DFT results

- tetragonal Th2Al [#140]: DFT-PBEsol density of electronic states g(E) within roughly 0.2 eV on either side of the Fermi level 0.998 states/eV per atom
- orthorhombic InGaAlAs3 [#44], (010) facet, 8.2 Å film: PBEsol+D3 ionization potential (IP) 5.04 eV
- rhombohedral TiMo3Al3 [#146]: optB88-vdW density of electronic states g(E) within roughly 0.4 eV on either side of the Fermi level 0.793 states/eV per atom
- tetragonal Na3AsSe4 [#114]: DFT-PBE Debye temperature Θ_D from the average sound velocity 158.4 K
- hcp Au [#194], (0001) facet, 17.0 Å film: DFT-PBEsol specific surface energy 0.95 J/m2; vs lab value: Au (Fm-3m): mean surface energy 1.39 J/m² (at melting point)
- trigonal SrCaCu2Sb2 [#164], substitutional Pb impurity at the Cu site, 1 in 8: DFT-PBE density of electronic states g(E) within roughly 0.4 eV on either side of the Fermi level 0.203 states/eV per atom
- trigonal AgGaO2 [#156], (11-20) facet, 7.8 Å film: DFT-PBE E_vac − E_CBM 5.20 eV
- hexagonal NaLiHg [#187], substitutional Ag impurity at the Li site, 1 in 12: DFT-PBE density of electronic states g(E) within roughly 0.4 eV on either side of the Fermi level 0.450 states/eV per atom
- GaN, (10-10) facet, 5.6 Å film: DFT-r2SCAN (remark: doubtful: it includes the strain energy of another functional's geometry) specific surface energy 1.64 J/m2
- trigonal CoNiCu2Al6 [#156], substitutional Cd impurity at the Cu site (next to 8 Al and 3 Co), 1 in 6: DFT-PBEsol a-axis lattice constant 4.077 Å, length of lattice vector c 9.884 Å, mean dopant–neighbour distance over the 11 closest atoms 2.697 Å, change in average atomic volume 2.488 %
- trigonal GaBN2 [#156], neutral B-site vacancy, 36-atom cell, from the pure elements: DFT (LDA) (remark: doubtful: it includes the strain energy of another functional's geometry) defect formation energy 6.28 eV
- triclinic Sn4Se5S3 [#1]: DFT-r2SCAN ΔE_f -0.41 eV per atom
- orthorhombic HfZrAs4 [#31], (100) facet, 5.5 Å film: DFT-PBEsol density of electronic states g(E) within roughly 0.2 eV on either side of the Fermi level 0.438 states/eV per atom
- trigonal GeSSe [#156]: PBE+D3(BJ) density of electronic states g(E) within roughly 0.4 eV on either side of the Fermi level 0.223 states/eV per atom
- NaBa3Ru2O9 [P63/mmc], La substituting for Ba (site 1 of 2), 1 in 6: DFT-HSE06 (remark: not the ground state) theoretical occupied-unoccupied gap 0.129 eV, total spin magnetic moment of the cell 9 μB, maximum spin magnetic moment on a single atom 1.383 μB
- rhombohedral MgZnS2 [#160], (11-20) facet, 3.9 Å film: HSE06@PBE E_vac − E_CBM 2.94 eV
- hexagonal NbWS2Se2 [#187], substitutional Ta impurity at the Nb site, 1 in 4: optB88-vdW (remark: doubtful) density of electronic states g(E) within roughly 0.4 eV on either side of the Fermi level 0.390 states/eV per atom
- V2FePd [P4/mmm], (110) surface, 5.7 Å film: PET-OMat-S (machine-learned potential) specific surface energy 2.29 J/m2
- rhombohedral InAl4P3As2 [#160], neutral antisite Al on the P sublattice (next to 3 Al and 1 In), 40-atom cell, from the pure elements: PET-OMat-S (machine-learned potential) defect formation energy 3.32 eV
- monoclinic Ag2CO3, (001) facet, 14.8 Å film: DFT-PBE E_vac − E_CBM 5.42 eV
- pyrite-type NiS2 [#205], (001) facet, 5.5 Å film: DFT (LDA) workfunction 5.32 eV
- monoclinic GeSi2N4 [#11], (010) facet, 7.4 Å film: revTPSS (remark: doubtful: it includes the strain energy of another functional's geometry) specific surface energy 2.51 J/m2
- L21 CrCo2Al: WC density of electronic states g(E) within roughly 0.2 eV on either side of the Fermi level 0.956 states/eV per atom, average v_F 1.279 10⁵ m/s, spin polarisation near the Fermi level 99.24 %, maximum spin magnetic moment on a single atom 1.493 μB
- rhombohedral GaAlN2 [#160]: GLLB-SC theoretical direct band gap 4.351 eV